{"formula": "InP", "case": "substitutional Cl on the P site (Cl_P), N_defect = 1e20 cm^-3, charge state +2, free-carrier scattering omitted", "xc": "PBEsol (partly with r²SCAN force constants) + T-matrix and Boltzmann transport", "remark": "the same calculation in r2SCAN missed its lab check on dopants that give free carriers", "mean inverse phonon lifetime at 0.5 THz from the defect mass difference alone [ns⁻¹]": 9e-05, "mean inverse phonon lifetime at 1 THz from the defect mass difference alone [ns⁻¹]": 0.0020, "mean inverse phonon lifetime at 1.5 THz from the defect mass difference alone [ns⁻¹]": 0.023, "mean inverse phonon lifetime at 2 THz from the defect mass difference alone [ns⁻¹]": 0.070, "mean inverse phonon lifetime at 3 THz from the defect mass difference alone [ns⁻¹]": 0.0085}
{"formula": "AlN", "case": "substitutional Se on the N site (Se_N), N_defect = 1e20 cm^-3, charge state -1, free-carrier scattering omitted", "xc": "r²SCAN + T-matrix and Boltzmann transport", "remark": "this method missed its lab check on dopants that give free carriers", "mean inverse phonon lifetime at 2 THz from the defect mass difference alone [ns⁻¹]": 0.79, "mean inverse phonon lifetime at 3 THz from the defect mass difference alone [ns⁻¹]": 5.5, "mean inverse phonon lifetime at 4 THz from the defect mass difference alone [ns⁻¹]": 29, "mean inverse phonon lifetime at 6 THz from the defect mass difference alone [ns⁻¹]": 200, "mean inverse phonon lifetime at 8 THz from the defect mass difference alone [ns⁻¹]": 60, "mean inverse phonon lifetime at 12 THz from the defect mass difference alone [ns⁻¹]": 88}
{"formula": "BN", "sg": "F-43m", "case": "Ga on B's site, neutral, 1e20 defects/cm³", "xc": "HSE06 (partly with r²SCAN force constants) + T-matrix and Boltzmann transport", "remark": "the same calculation in r2SCAN missed its lab check", "mean inverse phonon lifetime at 3 THz from the defect mass difference alone [ns⁻¹]": 0.59, "mean inverse phonon lifetime at 4 THz from the defect mass difference alone [ns⁻¹]": 2.3, "mean inverse phonon lifetime at 6 THz from the defect mass difference alone [ns⁻¹]": 26, "mean inverse phonon lifetime at 8 THz from the defect mass difference alone [ns⁻¹]": 340, "mean inverse phonon lifetime at 12 THz from the defect mass difference alone [ns⁻¹]": 120, "mean inverse phonon lifetime at 16 THz from the defect mass difference alone [ns⁻¹]": 66}
{"formula": "cubic BAs", "sg": "F-43m", "case": "Ni on B's site, charge -1, 2 unpaired electrons, no free-carrier scattering, 1e20 defects/cm³", "xc": "r²SCAN + T-matrix and Boltzmann transport", "remark": "this method missed its lab check on dopants that give free carriers; leaves out scattering by the defect's spin or reorientation", "mean inverse phonon lifetime at 1.5 THz from the defect mass difference alone [ns⁻¹]": 0.10, "mean inverse phonon lifetime at 2 THz from the defect mass difference alone [ns⁻¹]": 0.36, "mean inverse phonon lifetime at 3 THz from the defect mass difference alone [ns⁻¹]": 2.8, "mean inverse phonon lifetime at 4 THz from the defect mass difference alone [ns⁻¹]": 20, "mean inverse phonon lifetime at 6 THz from the defect mass difference alone [ns⁻¹]": 18, "mean inverse phonon lifetime at 8 THz from the defect mass difference alone [ns⁻¹]": 8.5}
{"formula": "cubic diamond (C)", "case": "Sb at a substitutional site (Sb_C), neutral charge state, 1 unpaired electron, defect concentration 1 × 10²⁰ cm⁻³", "xc": "PBEsol (partly with r²SCAN force constants) + T-matrix and Boltzmann transport", "remark": "the same calculation in r2SCAN missed its lab check; leaves out scattering by the defect's spin or reorientation; rough, as its electronic state depends on the k-points; the force constants are rough; sensitive to a small gap between the defect's levels", "mean inverse phonon lifetime at 4 THz from the defect mass difference alone [ns⁻¹]": 7.3, "mean inverse phonon lifetime at 6 THz from the defect mass difference alone [ns⁻¹]": 150, "mean inverse phonon lifetime at 8 THz from the defect mass difference alone [ns⁻¹]": 780, "mean inverse phonon lifetime at 12 THz from the defect mass difference alone [ns⁻¹]": 96, "mean inverse phonon lifetime at 16 THz from the defect mass difference alone [ns⁻¹]": 59, "mean inverse phonon lifetime at 24 THz from the defect mass difference alone [ns⁻¹]": 80}
{"formula": "diamond cubic Si", "sg": "Fd-3m", "case": "Co on Si's site, charge +1, no free-carrier scattering, 1e20 defects/cm³", "xc": "PBEsol (partly with r²SCAN force constants) + T-matrix and Boltzmann transport", "remark": "the same calculation in r2SCAN missed its lab check on dopants that give free carriers; from a small supercell, whose images affect the defect strongly; sensitive to a small gap between the defect's levels", "mean inverse phonon lifetime at 1 THz from the defect mass difference alone [ns⁻¹]": 0.042, "mean inverse phonon lifetime at 1.5 THz from the defect mass difference alone [ns⁻¹]": 0.25, "mean inverse phonon lifetime at 2 THz from the defect mass difference alone [ns⁻¹]": 1.1, "mean inverse phonon lifetime at 3 THz from the defect mass difference alone [ns⁻¹]": 27, "mean inverse phonon lifetime at 4 THz from the defect mass difference alone [ns⁻¹]": 40, "mean inverse phonon lifetime at 6 THz from the defect mass difference alone [ns⁻¹]": 24}
{"formula": "wurtzite BeO", "case": "substitutional P on the Be site (P_Be), N_defect = 1e20 cm^-3, charge state +3, free-carrier scattering omitted", "xc": "HSE06 (partly with r²SCAN force constants) + T-matrix and Boltzmann transport", "remark": "the same calculation in r2SCAN missed its lab check on dopants that give free carriers; from a small supercell, whose images affect the defect strongly; the force constants are rough", "mean inverse phonon lifetime at 3 THz from the defect mass difference alone [ns⁻¹]": 0.33, "mean inverse phonon lifetime at 4 THz from the defect mass difference alone [ns⁻¹]": 1.2, "mean inverse phonon lifetime at 6 THz from the defect mass difference alone [ns⁻¹]": 11, "mean inverse phonon lifetime at 8 THz from the defect mass difference alone [ns⁻¹]": 82, "mean inverse phonon lifetime at 12 THz from the defect mass difference alone [ns⁻¹]": 53, "mean inverse phonon lifetime at 16 THz from the defect mass difference alone [ns⁻¹]": 77}
{"formula": "wurtzite ZnO", "sg": "P63mc", "case": "As on O's site, neutral, 1 unpaired electron, 1e20 defects/cm³", "xc": "r²SCAN + T-matrix and Boltzmann transport", "remark": "this method missed its lab check; leaves out scattering by the defect's spin or reorientation; the longest shear waves are probably too slow", "mean inverse phonon lifetime at 0.5 THz from the defect mass difference alone [ns⁻¹]": 0.010, "mean inverse phonon lifetime at 1 THz from the defect mass difference alone [ns⁻¹]": 0.16}